Simulation summary

| compound | case | functional | remark | shift on doping of the fourth-lowest level into which the conduction band edge splits [eV] | spectral weight of the fourth-lowest level into which the conduction band edge splits [%] | shift on doping of the fifth-lowest level into which the conduction band edge splits [eV] | spectral weight of the fifth-lowest level into which the conduction band edge splits [%] |
|---|---|---|---|---|---|---|---|
| 4H-SiC (P63mc) with Pb on 6.25% of the C sites (3.0×10²¹ cm⁻³) | periodic array of neutral dopants, site beside 4 Si (hexagonal), at the undoped r2SCAN lattice, site symmetry 3m, no spin-orbit coupling | r2SCAN meta-GGA | not checked against measurements; the structure may be peculiar to so small a cell; another form is close in energy, and other methods may prefer it; the doped cell is a semimetal; the conduction band edge is ill-defined | 0.381 | 12 | 0.668 | 13 |